D019 Fe3Ga (P63/mmc), +2% uniaxial strain along [0001] by PBEsol -> average lateral strain -0.384 %
hexagonal Al3GeIrSnY3 (P-6, No. 174), -1.5% uniaxial strain along [11-20] by r²SCAN -> average lateral strain 0.366 %
tetragonal AgAlGeS4 (I-4, No. 82), +2% uniaxial strain along [001] by PBEsol -> average lateral strain -0.930 %
CeCoNiAs2 (P4/nmm), -1.2% uniaxial strain along [110] by r²SCAN -> average lateral strain 0.407 %
trigonal CrMo2N5W2 (P3m1, No. 156), -1.5% uniaxial strain along [0001] by r²SCAN -> average lateral strain 0.440 %
rhombohedral Cd3Hg2SSe4 (R3m, No. 160), +2% uniaxial strain along [0001] by r²SCAN -> average lateral strain -0.623 %
tetragonal InNiPdSn (P4mm, No. 99), -3.6% uniaxial strain along [001] by r²SCAN -> average lateral strain 1.520 %
LaLuO3 (P3m1), +0.75% uniaxial strain along [11-20] by PBEsol -> average lateral strain -0.338 %
tetragonal Cu3Zn4 (I4/mmm, No. 139), +3% uniaxial strain along [110] by r²SCAN -> average lateral strain -0.811 %
tetragonal InMn2Rh3 (P4/mmm, No. 123), +1.6% uniaxial strain along [001] by PBEsol -> average lateral strain -0.590 %
tetragonal Fe2Pb3Rh8SnZn2 (I4/mmm, No. 139), -1.6% uniaxial strain along [001] by PBEsol -> average lateral strain 0.703 %
hexagonal Co3Ni (P6_3/mmc, No. 194), -0.8% uniaxial strain along [1-100] by PBEsol -> average lateral strain 0.224 %